Computed values

HSE06 on r2SCAN geometries gives a Zn atom (bonded to 5 O; 3.33 Å from the defect) at interstitial H (charge +1; as a hydroxyl; nearest metals In at 2.5 Å, In at 2.6 Å, Zn at 2.7 Å, In at 2.8 Å and Zn at 2.8 Å) in amorphous 1:1:2 indium-gallium-zinc oxide (remark: such values missed their lab check; a learned potential made the glass) a ⁶⁷Zn C_Q of -6.1 MHz.
LAK on r2SCAN geometries gives a Zn atom (with a share of the trapped electrons; neighbours O at 2.02, 2.03 and 2.07 Å; nearest metal Ga at 2.63 Å; 1.59 Å from the defect) at an O vacancy holding one H (charge -1; as H on metal; the missing O was bonded to 1 Ga and 2 Zn; nearest metals Zn at 1.3 Å, Zn at 1.6 Å, Ga at 1.7 Å, In at 3.1 Å and Zn at 3.5 Å) in low-density a-InGaZnO$_{4}$ model with ρ = 5.24 g·cm⁻³ (remark: such values missed their lab check; a learned potential made the glass; metals trap two of the electrons, and in HSE06 such forms are almost never as stable as charge +1) a ⁶⁷Zn C_Q of -15.6 MHz and a quadrupole asymmetry parameter η of 0.46.